rigid-ion Morse (force field) run on zirconium orthogermanate in No. 88, +4.5% biaxial strain in the (001) plane finished: E_strain = 68.42 meV/atom, average in-plane stress (σ_xx + σ_yy)/2 (tensile > 0) = 20.32 GPa
SevenNet-0 (machine-learned potential) run on TiNbMo4 in F-43m finished: volume per atom = 17.3 A^3/atom
rVV10 run on tin(IV) sulfide in No. 166, -0.8% biaxial strain in the (0001) plane finished: volume per atom = 23.4 A^3/atom
optPBE-vdW run on CaYCuSe3 in No. 63 finished: calculated band-gap energy = 1.11 eV
DFT-HSE06 run on V3W5 in No. 229, on the lattice of Nb3W5 finished: calculated band-gap energy = 0.00 eV
N12-SX run on Ca6Se3O2 in No. 12 finished: calculated smallest direct gap = 1.094 eV
SevenNet-l3i5 (machine-learned potential) run on CaNi2AgZn2 in No. 164 finished: elastic modulus C44 = 27.40 GPa, Poisson's ratio (Voigt–Reuss–Hill average) = 0.303, longitudinal wave speed c_L in a polycrystal = 4.194 km/s, isotropic aggregate V_S = 2.229 km/s, Debye temperature Θ_D from the average sound velocity = 287.8 K
DFT-PBEsol run on InGa2B2P5 in No. 160 finished: frequency of the lowest Γ-point optical mode (negative values denote imaginary frequencies) = 50.16 cm-1
DFT-HSE06 run on InAl4SbP4 in No. 8 finished: ΔH_f = -0.54 eV/atom
DFT-r2SCAN run on Pt5Li in No. 12 finished: frequency of the lowest Γ-point optical mode (negative values denote imaginary frequencies) = 69.49 cm-1
DFT-PBEsol run on FrKF2 in No. 166 finished: ΔH_f = -2.60 eV/atom
DFT-HSE06 run on Pt2AuIn in P4/mmm finished: bulk modulus B_0 = 189 GPa